Calculated properties

We ran HSE on CuPN2 in I-42d and found that its formation energy per atom is -0.26 eV per atom.